Computed values

LDA run on Mg and Hf co-doped wurtzite AlN (16.7% and 16.7% of cation sites, respectively), zero stress, single Al32Mg8Hf8N48 SQS, lowest-energy unconstrained switching path found, 48 f.u. reversed (remark: not checked against measurements) finished: transition-state energy for polarization switching, relative to the initial polar state = 62.0 meV per formula unit
HSE06 on r²SCAN+rVV10 geometries run on polar orthorhombic (Pca21) ZrO2 with Sr on 3.12% of the cation sites and compensating vacancies on 1.56% of the O sites, biaxially strained (0%) (111) film, single Zr31SrO63 SQS, coherent polarization reversal by exchange of the polar and nonpolar spacer layers (remark: not checked against measurements) finished: transition-state energy for polarization switching, relative to the initial polar state = 42.6 meV per formula unit
r2SCAN run on Al-doped ferroelectric orthorhombic HfO2 (Pca2_1) with 12.5% of the cations substituted, the dopants clustered on neighboring sites and charge-compensating vacancies on 3.12% of the O sites, zero stress, Hf28Al4O62 supercell, homogeneous switching via Pbcm with O atoms crossing the cation planes (remark: not checked against measurements) finished: transition-state energy for polarization switching, relative to the initial polar state = 187.4 meV per formula unit, total energy change on polarization reversal with the dopant configuration frozen = 39.8 meV per formula unit, ½ΔP on switching, c-axis component = 85.1 μC/cm2
r²SCAN+rVV10 run on polar orthorhombic (Pca21) HfO2 with Ce on 6.25% of the cation sites, (111) film at +3% biaxial strain, one quasi-random Hf30Ce2O64 cell, lowest unconstrained path found for polarization reversal in 32 formula units (remark: not checked against measurements) finished: transition-state energy for polarization switching, relative to the initial polar state = 23.1 meV per formula unit